First-principles data

Meep, on r2SCAN with the gap of HSE06 predicts that rutile titanium dioxide (P4₂/mnm) has an efficiency η of a metalens zone (λ = 633 nm) of 61.9 %.